DFT results

1. alpha-Ti, substitutional aluminum (AlTi), 1 out of 36: optPBE-vdW substitution energy E_sub -0.9 eV